DFT results

[r2SCAN meta-GGA] Ga4 Pt4 Sr3 (space group Immm, #71): mean atoms-in-molecules (AIM) charge on Sr = 1.42 e, mean atoms-in-molecules (AIM) charge on Pt = -1.38 e, mean atoms-in-molecules (AIM) charge on Ga = 0.32 e
[r2SCAN meta-GGA] Li5 O5 Ta1 (space group C2/m, #12): mean atoms-in-molecules (AIM) charge on Li = 0.89 e, mean atoms-in-molecules (AIM) charge on Ta = 3.00 e, mean atoms-in-molecules (AIM) charge on O = -1.49 e
[r2SCAN meta-GGA] Mg1 Rh4 Zn1 Zr2 (space group R-3m, #166): mean atoms-in-molecules (AIM) charge on Mg = 1.58 e, mean atoms-in-molecules (AIM) charge on Zr = 1.68 e, mean atoms-in-molecules (AIM) charge on Rh = -1.29 e, mean atoms-in-molecules (AIM) charge on Zn = 0.22 e
[r2SCAN meta-GGA] Li3 Np2 Se6 Y1 (space group C2/m, #12): mean atoms-in-molecules (AIM) charge on Li = 0.91 e, mean atoms-in-molecules (AIM) charge on Y = 1.95 e, mean atoms-in-molecules (AIM) charge on Np = 1.78 e, mean atoms-in-molecules (AIM) charge on Se = -1.37 e
[r2SCAN meta-GGA] B6 Dy2 Re1 (space group Pbam, #55): mean atoms-in-molecules (AIM) charge on Dy = 1.61 e, mean atoms-in-molecules (AIM) charge on Re = 0.25 e, mean atoms-in-molecules (AIM) charge on B = -0.58 e
[r2SCAN+rVV10] Ag1 Br5 Mg1 Tl2 (space group Cmc21, #36): mean atoms-in-molecules (AIM) charge on Tl = 0.69 e, mean atoms-in-molecules (AIM) charge on Ag = 0.47 e, mean atoms-in-molecules (AIM) charge on Mg = 1.72 e, mean atoms-in-molecules (AIM) charge on Br = -0.71 e
[r2SCAN meta-GGA] Li1 O5 Pa1 V1 (space group C2/c, #15): mean atoms-in-molecules (AIM) charge on Li = 0.91 e, mean atoms-in-molecules (AIM) charge on Pa = 3.02 e, mean atoms-in-molecules (AIM) charge on V = 2.12 e, mean atoms-in-molecules (AIM) charge on O = -1.21 e
[r2SCAN meta-GGA] Fe1 Mn1 Si2 (space group P4/mmm, #123): mean atoms-in-molecules (AIM) charge on Mn = -0.17 e, mean atoms-in-molecules (AIM) charge on Fe = -0.52 e, mean atoms-in-molecules (AIM) charge on Si = 0.34 e
[r2SCAN meta-GGA] Ni1 Pt4 Zn3 (space group I4/mmm, #139): mean atoms-in-molecules (AIM) charge on Ni = 0.43 e, mean atoms-in-molecules (AIM) charge on Pt = -0.61 e, mean atoms-in-molecules (AIM) charge on Zn = 0.67 e
[r2SCAN meta-GGA] Mn1 Mo1 Ta2 (space group Fm-3m, #225): mean atoms-in-molecules (AIM) charge on Ta = 0.63 e, mean atoms-in-molecules (AIM) charge on Mo = -0.74 e, mean atoms-in-molecules (AIM) charge on Mn = -0.53 e
[r2SCAN meta-GGA] Lu5Re2O12 (space group C2/m): mean atoms-in-molecules (AIM) charge on Lu = 2.22 e, mean atoms-in-molecules (AIM) charge on Re = 2.29 e, mean atoms-in-molecules (AIM) charge on O = -1.31 e
[r2SCAN+rVV10] Tl3PaPu2Se6 (space group C2/m): mean atoms-in-molecules (AIM) charge on Tl = 0.55 e, mean atoms-in-molecules (AIM) charge on Pa = 2.04 e, mean atoms-in-molecules (AIM) charge on Pu = 1.60 e, mean atoms-in-molecules (AIM) charge on Se = -1.15 e
[r2SCAN meta-GGA] Cu3 Ge1 Ta2 (space group P63/mmc, #194): mean atoms-in-molecules (AIM) charge on Ta = 0.82 e, mean atoms-in-molecules (AIM) charge on Cu = -0.37 e, mean atoms-in-molecules (AIM) charge on Ge = -0.53 e
[r2SCAN+rVV10] C28H24Cu2N6O12 (space group P-1, #2): mean atoms-in-molecules (AIM) charge on N = -0.59 e, mean atoms-in-molecules (AIM) charge on H = 0.19 e, mean atoms-in-molecules (AIM) charge on Cu = 1.22 e, mean atoms-in-molecules (AIM) charge on C = 0.27 e, mean atoms-in-molecules (AIM) charge on O = -0.92 e
[r2SCAN meta-GGA] Cu1 Pd4 Ti5 (space group Pmmm, #47): mean atoms-in-molecules (AIM) charge on Ti = 1.21 e, mean atoms-in-molecules (AIM) charge on Pd = -1.27 e, mean atoms-in-molecules (AIM) charge on Cu = -0.94 e
[r2SCAN+U+rVV10] Cl6 K1 Mn1 Pb1 (space group C2/c, #15): mean atoms-in-molecules (AIM) charge on K = 0.87 e, mean atoms-in-molecules (AIM) charge on Pb = 1.34 e, mean atoms-in-molecules (AIM) charge on Mn = 1.63 e, mean atoms-in-molecules (AIM) charge on Cl = -0.64 e
[r2SCAN meta-GGA] Ga6 La2 Pt3 (space group P-62m, #189): mean atoms-in-molecules (AIM) charge on La = 1.65 e, mean atoms-in-molecules (AIM) charge on Pt = -1.49 e, mean atoms-in-molecules (AIM) charge on Ga = 0.20 e
[r2SCAN meta-GGA] Pt5 Zn1 (space group C2/m, #12): mean atoms-in-molecules (AIM) charge on Pt = -0.15 e, mean atoms-in-molecules (AIM) charge on Zn = 0.76 e
[r2SCAN meta-GGA] In1 Mg1 Rh4 Sc2 (space group P4/mmm, #123): mean atoms-in-molecules (AIM) charge on Sc = 1.59 e, mean atoms-in-molecules (AIM) charge on Mg = 1.58 e, mean atoms-in-molecules (AIM) charge on Rh = -1.30 e, mean atoms-in-molecules (AIM) charge on In = 0.44 e
[r2SCAN meta-GGA] elpasolite Cs2KYF6: mean atoms-in-molecules (AIM) charge on Cs = 0.92 e, mean atoms-in-molecules (AIM) charge on K = 0.89 e, mean atoms-in-molecules (AIM) charge on Y = 2.35 e, mean atoms-in-molecules (AIM) charge on F = -0.85 e
[r2SCAN+rVV10] Br6 Cs2 K1 P1 (space group P21/c, #14): mean atoms-in-molecules (AIM) charge on Cs = 0.87 e, mean atoms-in-molecules (AIM) charge on K = 0.82 e, mean atoms-in-molecules (AIM) charge on P = 0.92 e, mean atoms-in-molecules (AIM) charge on Br = -0.58 e
[r2SCAN meta-GGA] Sc6C2O3N (space group C2/m): mean atoms-in-molecules (AIM) charge on Sc = 1.80 e, mean atoms-in-molecules (AIM) charge on C = -2.17 e, mean atoms-in-molecules (AIM) charge on O = -1.51 e, mean atoms-in-molecules (AIM) charge on N = -1.92 e
[r2SCAN meta-GGA] LaRhSi (space group P213): mean atoms-in-molecules (AIM) charge on La = 1.52 e, mean atoms-in-molecules (AIM) charge on Rh = -1.71 e, mean atoms-in-molecules (AIM) charge on Si = 0.19 e
[r2SCAN meta-GGA] Au4 Ga3 Mg1 Sr2 (space group P-4m2, #115): mean atoms-in-molecules (AIM) charge on Sr = 1.44 e, mean atoms-in-molecules (AIM) charge on Mg = 1.51 e, mean atoms-in-molecules (AIM) charge on Au = -1.29 e, mean atoms-in-molecules (AIM) charge on Ga = 0.26 e